First-principles data

* polar orthorhombic (Pca21) ZrO2 with Sc on 6.25% of the cation sites and compensating vacancies on 1.56% of the O sites, (111) film at -3% biaxial strain, one quasi-random Zr30Sc2O63 cell: r2SCAN+rVV10 effective coordination number of Sc 6.3, mean bond length of Sc 2.117 Å, effective coordination number of Zr 6.7, mean bond length of Zr 2.121 Å, effective coordination number of O 3.4, mean bond length of O 2.120 Å
* Al(iPr-amd) adsorbed on Al/Ni-terminated NiAl(110), iPr-amd: N,N'-diisopropylacetamidinate: r2SCAN+rVV10//rev-vdW-DF2 (remark: the same calculation in rev-vdW-DF2 missed its lab check) formation energy (against Al(s), CH4(g), NH3(g) and H2(g)) 5.00 eV
* the reaction CH2OH* → CHOH* + H* on Al-terminated θ-CuAl2(001): harmonic transition-state theory on RPBE//rev-vdW-DF2 log10 of the forward rate constant in s⁻¹ (200 °C) -3.1, log10 of the forward rate constant in s⁻¹ (300 °C) -0.3, log10 of the forward rate constant in s⁻¹ (400 °C) 1.7, log10 of the backward rate constant in s⁻¹ (300 °C, per site at unit coverages) 0.1
* amorphous Si4O5N2, reaction Si-N + HF → Si-F + H-N of one molecule with one Si-N bond, at one 1.71 Å bond picked as typical, with the attacked Si bonded to 1 O and 3 N, and the leaving N to 3 Si at angles of 113° and 119° to the bond, before the molecule comes: r2SCAN+rVV10 (remark: a learned potential made the glass) Bader charge of the attacked Si 3.13 e, Bader charge of the leaving N -2.32 e
* monoclinic HfO₂, S replacing O adjacent to Sr replacing Hf, charge +4, at a 3-fold site of O, C1 symmetry, local vibrational mode: the 3rd highest of 3, mainly a stretch of O-S: PBEsol at r2SCAN's lattice (remark: its lab check passed, but had no case like this; may lie within the host's longitudinal optical band) harmonic wavenumber 831 cm-1
* H-transfer step from adsorbed CH₃C(CH₂)OH to the Cu(111) surface, CH₃C(CH₂)OH* → CH₂C(CH₂)OH* + H*: optB88-vdW//rev-vdW-DF2 (remark: not checked against measurements) reaction energy (each species adsorbed separately) 0.50 eV
* O-modified Cl:Si₀.₅Ge₀.₅(100)-(2×1) (13.1 O adsorbed per nm², initially one Cl per dimer atom), removal of one surface atom as SiO(g), 1.23 nm² surface cell: rev-vdW-DF2//r2SCAN+rVV10 (remark: not checked against measurements; a rebuilt layer, which a real surface needn't reach; an upper bound; one random arrangement of the alloy) removal energy (at the easiest site found, with any ligands taken from the surface) 4.41 eV
* O-transfer step from adsorbed MoOBr₂ to the Mo(321) surface, MoOBr₂* → MoBr₂* + O*: harmonic transition-state theory on rev-vdW-DF2 (remark: this method missed its lab check on barriers; further bonds break past the saddle) log10 of the backward rate constant in s⁻¹ (300 °C, per site at unit coverages) 5.7
* single-layer SnS sheet with the SnS-type lattice, at +1% biaxial strain, in a form with the polar displacement turned along the zigzag axis, on the polar form's lattice: PBEsol (remark: not checked against measurements) energy relative to the polar form 3.94 meV per 4-atom cell
* amorphous indium gallium zinc oxide with an atomic ratio of In:Ga:Zn = 2:1:2, In atom (bonded to 5 O; 3.13 Å from the defect) at interstitial H (charge -1; as a hydroxyl; nearest metals Zn at 2.3 Å, Ga at 2.5 Å, Ga at 2.5 Å, Zn at 2.6 Å and Zn at 2.8 Å): HSE06 on r2SCAN geometries (remark: such values missed their lab check, which had only other elements; a learned potential made the glass; metals trap two of the electrons, and in HSE06 such forms are almost never as stable as charge +1) quadrupole coupling C_Q of ¹¹⁵In 215 MHz
* gaseous GaH(NH2)2, name: diamidohydridogallium: binary-encounter-Bethe (BEB) theory on Hartree-Fock orbitals with an ωB97M-V threshold (remark: not checked against measurements) peak total electron-impact ionization cross section 8.42 Å², electron energy at the peak of the ionization cross section 78 eV
* ZrO₂(001) (monoclinic, clean surface), etch step HF(g) → F (on 1 Zr) + H (on 1 O) (HF splitting its H-F bond, starting over Zr and O), 1.07 nm² surface cell: rev-vdW-DF2//r2SCAN+rVV10 (remark: not checked against measurements; the surface is metastable, as it has a lower form) reaction energy (from the separated reactants to the product) -2.73 eV